DFT results

r2SCAN+rVV10 run on monoclinic P21/c HfO₂ doped with 6.25% Ce on the cation sites, clamped to the polar phase's (111) plane at +3% biaxial strain, in its own lowest orientation, one quasi-random Hf30Ce2O64 cell finished: mean Born effective charge of Ce = 5.53 e, mean Born effective charge of Hf = 5.18 e, mean Born effective charge of O = -2.60 e
r2SCAN+rVV10 run on polar orthorhombic Hf₀.₅Zr₀.₅O₂ with Ce substituting for 12.5% of the cations, (111) film at -2% biaxial strain, one quasi-random Hf14Zr14Ce4O64 cell finished: mean Born effective charge of Ce = 5.56 e, mean Born effective charge of Hf = 5.31 e, mean Born effective charge of Zr = 5.40 e, mean Born effective charge of O = -2.69 e
r2SCAN+rVV10 run on monoclinic P21/c Hf₀.₅Zr₀.₅O₂ doped with 6.25% Ce on the cation sites, clamped to the polar phase's (001) plane at 0% biaxial strain, in its own lowest orientation, one quasi-random Hf15Zr15Ce2O64 cell finished: mean Born effective charge of Ce = 5.51 e, mean Born effective charge of Hf = 5.22 e, mean Born effective charge of Zr = 5.28 e, mean Born effective charge of O = -2.63 e
r2SCAN+rVV10 run on monoclinic P21/c ZrO₂ doped with 6.25% Ce on the cation sites, clamped to the polar phase's (111) plane at -3% biaxial strain, in its own lowest orientation, one quasi-random Zr30Ce2O64 cell finished: mean Born effective charge of Ce = 5.59 e, mean Born effective charge of Zr = 5.36 e, mean Born effective charge of O = -2.69 e
r2SCAN+rVV10 run on polar orthorhombic Hf₀.₅Zr₀.₅O₂ with Ce substituting for 18.8% of the cations, stress-free, one quasi-random Hf13Zr13Ce6O64 cell finished: mean Born effective charge of Ce = 5.54 e, mean Born effective charge of Hf = 5.34 e, mean Born effective charge of Zr = 5.42 e, mean Born effective charge of O = -2.70 e
r2SCAN+rVV10 run on tetragonal (P42/nmc) ZrO2 with Ce on 6.25% of the cation sites, stress-free, one quasi-random Zr30Ce2O64 cell finished: mean Born effective charge of Ce = 5.41 e, mean Born effective charge of Zr = 5.48 e, mean Born effective charge of O = -2.74 e
r2SCAN+rVV10 run on tetragonal (P42/nmc) Hf0.5Zr0.5O2 with Ce on 9.38% of the cation sites, stress-free, one quasi-random Zr15Hf14Ce3O64 cell finished: mean Born effective charge of Ce = 5.40 e, mean Born effective charge of Hf = 5.36 e, mean Born effective charge of Zr = 5.46 e, mean Born effective charge of O = -2.70 e
r2SCAN+rVV10 run on P42/nmc tetragonal ZrO₂ containing 3.12% cerium on the metal sites, stress-free, one quasi-random Zr31CeO64 cell finished: mean Born effective charge of Ce = 5.39 e, mean Born effective charge of Zr = 5.47 e, mean Born effective charge of O = -2.73 e